{"compound": "Sn adatom on Ta(100)", "method": "r2SCAN+rVV10", "minimum adatom–Ta distance at the TS of the lowest-barrier hop [Å]": 2.74, "saddle-point height over the outermost atom of the clean surface, lowest-energy hopping path [Å]": 1.95, "Bader charge at the transition state of the lowest-barrier hop [e]": -0.43, "magnitude of the Hirshfeld atomic spin population N↑ − N↓ of the adatom at the easiest hop's saddle point [μB]": 0.00}